r2SCAN with spin–orbit coupling predicts that holes in 2H-LiNbS2 in P63/mmc (remark: The undoped crystal's own electrons and holes change the coefficient by 10 μV/K or more up to 10¹⁸ per cm³ at 900 K, and the second set's often at heavier doping and lower temperature too. Those values hang on the gap, and on giving electrons and holes the same relaxation time. r2SCAN usually makes a gap too narrow. HSE06 gives these bands a gap of 1.14 eV) has a highest power factor normalised by the relaxation time at 900 K with a Seebeck coefficient of magnitude no less than 100 microvolts per K of 25 ×10¹⁰ W/(m K² s).

r2SCAN with spin–orbit coupling predicts that iron oxyfluoride in I41/a has an orbital moment of Fe for c-axis magnetisation of 0.016 μB, an orbital moment of O for c-axis magnetisation of -0.002 μB, a μ_orb of Fe (spins ∥ a) of 0.016 μB and a μ_orb of O (spins ∥ a) of 0.002 μB.

r2SCAN+U gives CoPO4 in Pna21 a root-mean-square displacement of oxygen atoms along a at 298 K of 0.154 Å, a square root of the b-axis mean-square displacement of O at 298 K of 0.151 Å and a √⟨u_c²⟩ of O at 298 K of 0.145 Å.

r2SCAN gives Cr2CuO6 in P-1 a Weiss temperature of -119 K.

r2SCAN with spin–orbit coupling gives Ti2MnNiIr2Ga2 in P-4m2 an orbital moment of Ti for c-axis magnetisation of -0.008 μB, an orbital moment of Mn for c-axis magnetisation of 0.056 μB, an orbital moment of Ni for c-axis magnetisation of 0.028 μB, a μ_orb of Ti (spins ∥ a) of -0.019 μB and a μ_orb of Mn (spins ∥ a) of 0.029 μB.

r2SCAN gives the 197Au Mössbauer spectrum of Au2Pd3Y2 in C2/m a Mössbauer quadrupole splitting of gold of -1.07 mm/s, a principal component of the electric field gradient at the gold site of -9.75 ×10²¹ V/m² and an asymmetry parameter of the electric field gradient at Au of 0.48.

GW (G0W0@r2SCAN) gives TiNdNaO4 in P4/nmm (remark: 4f levels left out) a calculated minimum vertical gap between the valence and conduction bands of 4.74 eV.

r2SCAN predicts that PtCrZr2 in P4/mmm has a principal component of the electric field gradient at the platinum site of -23.1 ×10²¹ V/m² and an asymmetry parameter of the electric field gradient at Pt of 0.00.

r2SCAN gives the 197Au Mössbauer spectrum of Zr3Au2Zn4 in C2/m a Mössbauer quadrupole splitting of gold of 2.36 mm/s, a principal component of the electric field gradient at the gold site of 22.3 ×10²¹ V/m² and an asymmetry parameter of the electric field gradient at Au of 0.01.

r2SCAN predicts that the 197Au Mössbauer spectrum of Zn2AuAg3 in C2/m has a Mössbauer quadrupole splitting of gold of 0.80 mm/s, a principal component of the electric field gradient at the gold site of 7.38 ×10²¹ V/m² and an asymmetry parameter of the electric field gradient at Au of 0.40.

r2SCAN+rVV10 predicts that Ba5Sb3 in P63/mcm has an energy above the convex hull of 0.0 meV atom⁻¹, a cohesive energy E_c of 3.70 eV atom⁻¹ and a SOC-corrected formation energy of -1.266 eV atom⁻¹.

r2SCAN+U predicts that Al12Rh4Eu3 in P63/mmc has a Weiss temperature of 119 K.

r2SCAN predicts that PtYSr2O6 in Fm-3m has a Curie transition temperature of 100 K, a mean-field critical temperature of 170 K, a Weiss temperature of 170 K and an energy span of the magnon dispersion of 142 meV.

r2SCAN gives the 193Ir Mössbauer spectrum of InIr2Sr2Si in P4mm a Mössbauer quadrupole splitting of iridium of 1.84 mm/s, a principal component of the electric field gradient at the iridium site of 10.6 ×10²¹ V/m² and an asymmetry parameter of the electric field gradient at Ir of 0.89.

r2SCAN gives La2RuRh3Si4 in P-4m2 a lowest plasmon energy of 14.82 eV and a bandwidth of hyperbolic dispersion of 0.00 eV.

r2SCAN predicts that Ga4Ir2Co in R-3m has a size of the Ir NMR quadrupolar coupling C_Q of 40.8 MHz and a highest nuclear quadrupole resonance frequency of iridium of 20.4 MHz.